Simulation summary

Crystal; Space group; Method; Remark; Enthalpy of mixing ΔH_mix from the Imm2 end members In₅P₂Sb₃ and Al₅P₂Sb₃ [meV per atom]
ordered Al₀.₈In₀.₂P₀.₄Sb₀.₆; Imm2; LDA; doubtful: it includes the strain energy of another functional's geometry; 11.62